DFT results

HgZn3S4 (Amm2) by vdW-DF3-opt2 → energy of mixing from ZnS and HgS in the P42/mnm structure 22.47 meV/atom